Compound; Space group; System; Functional; Remark; Result
polar orthorhombic (Pca21) HfO2 with Sn on 3.12% of the cation sites and uncompensated vacancies on 3.12% of the O sites; -; stress-free, one quasi-random Hf31SnO62 cell; r²SCAN+rVV10; -; "density (ρ) 10.407 g/cm^3; effective polar-mode frequency 309 1/cm"
amorphous ternary oxide containing indium and gallium in a mole ratio of 2 to 1; -; O atom (bonded to 2 In and 1 Ga at 1.83 to 2.18 Å), sample 1, generated by quenching, no defect introduced; HSE06 on r²SCAN geometries; "such values missed their lab check; a learned potential made the glass"; electric quadrupole coupling constant C_Q of the O-17 nucleus 6.04 MHz
gaseous MnH; -; name: manganese monohydride; binary-encounter-Bethe (BEB) theory on Hartree-Fock orbitals with an ωB97M-V threshold; "not checked against measurements; Hartree-Fock's electronic state may differ from DFT's; a ground state's spin is unsure"; "electron-impact total ionization cross section (TICS) at 50 eV 4.75 Å²; electron-impact total ionization cross section (TICS) at 70 eV 4.64 Å²; electron-impact total ionization cross section (TICS) at 100 eV 4.32 Å²; electron-impact total ionization cross section (TICS) at 200 eV 3.38 Å²; electron-impact total ionization cross section (TICS) at 500 eV 2.06 Å²; electron-impact total ionization cross section (TICS) at 1000 eV 1.29 Å²"
gaseous YS; -; name: yttrium monosulfide; binary-encounter-Bethe (BEB) theory on Hartree-Fock orbitals with an ωB97M-V threshold; "not checked against measurements; Hartree-Fock's electronic state may differ from DFT's"; "electron-impact ionisation rate coefficient for Maxwellian electrons at kT = 2 eV 2.5e-15 m³/s; electron-impact ionisation rate coefficient for Maxwellian electrons at kT = 3 eV 1.1e-14 m³/s; electron-impact ionisation rate coefficient for Maxwellian electrons at kT = 5 eV 4.2e-14 m³/s; electron-impact ionisation rate coefficient for Maxwellian electrons at kT = 10 eV 1.3e-13 m³/s"
the aqueous cleavage of the Si-O bond of SiH2(OSiH3)-OSiH3 (a cluster model of hydrogen silsesquioxane) by HF with H3O⁺; -; 3 further explicit waters, etchant at 1 mol/L, its parts already together, associative path; ωB97M-V/SMD//B3LYP-D4; this method missed its lab check; "gas-phase electronic contribution to ΔG‡ at 25 °C -21.9 kJ mol⁻¹; continuum solvation correction ΔΔG_solv to the free-energy barrier at 25 °C 19.6 kJ mol⁻¹; zero-point energy contribution to the Gibbs free energy of activation at 25 °C 10.1 kJ mol⁻¹; thermal enthalpy contribution to ΔG‡ at 25 °C -2.2 kJ mol⁻¹; −TΔS‡ at 25 °C 60.1 kJ mol⁻¹"
tetragonal P42/nmc phase of Hf0.5Zr0.5O2 with 1.56% of the O sublattice left vacant without charge compensation; -; Hf16Zr16O63 SQS supercell, one configuration, matched to the polar phase's (111) plane at 0% biaxial strain, own lowest-energy orientation; DFT (PBEsol); not checked against measurements; ε∞ (mean) 5.60
a-InGaZnO (In:Ga:Zn = 2:1:3); -; "H atom (neighbours Ga at 1.55 Å (which has 3 O), Zn at 1.98 Å (4 O); nearest O at 2.41 and 2.62 Å) at an O vacancy holding one H (charge 0; as H on metal; the missing O was bonded to 2 In, 1 Ga and 1 Zn; nearest metals In at 1.7 Å, In at 1.8 Å, Ga at 2.5 Å, Zn at 2.6 Å and Zn at 3.2 Å)"; DFT (r2SCAN); "a learned potential made the glass; this form is never the stable one in HSE06"; Ns↑ − Ns↓ in the atom's PAW sphere 0.009 electrons
free-standing (001) slab of polar orthorhombic (Pca21) HfO2 with 6 cation layers; -; 1 × (2 F in place of one O) on each side of the 26 Å² cell, polar c-axis, sides named by the as-cut polarization direction; LDA on r²SCAN+rVV10 geometries; "not checked against measurements; the film left that phase as it relaxed, and what it became depends on the search; rough, as the bare film leaves this phase"; total-energy change per oxygen atom of the bare film replaced by 2 F, with uptake of HF and release of H2O (exothermic if negative) -2.755 eV
pristine GaN(10-10); -; etch step Br2(g) → Br (on 1 Ga) + Br (on 1 N) (Br2 breaking its Br-Br bond), 0.99 nm² supercell; r²SCAN+rVV10; charges from the smooth valence density; "net atomic charge of the reacting Ga in the TS from Bader analysis 1.55 e; net atomic charge of the reacting N in the TS from Bader analysis -1.53 e"
amorphous InGaZnO4; -; "In atom (neighbours O at 2.12, 2.18, 2.21, 2.25, 2.33 and 2.48 Å; nearest metal Zn at 3.14 Å; 4.6 Å from the defect) at an O vacancy (charge +1; the missing O was bonded to 3 In and 1 Zn; nearest metals In at 2.1 Å, In at 2.3 Å, In at 2.4 Å, Zn at 2.4 Å and Zn at 3.0 Å)"; HSE06 on r²SCAN geometries; "a learned potential made the glass; it may ionize in a larger cell; this form is never the stable one in HSE06"; "Ns↑ − Ns↓ in the atom's PAW sphere 0.010 electrons; on-site p spin magnetisation within the PAW radius 0.004 electrons; l = 2 spin population in the atom's PAW augmentation sphere 0.001 electrons"
Ba5Pb3; No. 140; crystal structure from r2SCAN; PBEsol + Boltzmann transport with a constant mean free path; "not checked against measurements; the structure isn't fully relaxed"; "transverse orbital magnetoresistance ratio averaged over three axes for field times mean free path of 100 T nm 1.7 %; transverse orbital magnetoresistance ratio averaged over three axes for field times mean free path of 1000 T nm 73 %; longitudinal orbital MR (three-axis average, field × mean free path = 100 T nm) 0.31 %; longitudinal orbital MR (three-axis average, field × mean free path = 1000 T nm) 4.8 %"
amorphous In-Ga-Zn oxide (In:Ga:Zn = 1:1:4); -; Zn atom (bonded to 4 O at 1.89 to 2.08 Å), defect-free, quenched sample 4; LAK on r²SCAN geometries; "such values missed their lab check; a learned potential made the glass"; ⁶⁷Zn NQCC (C_Q) -21.5 MHz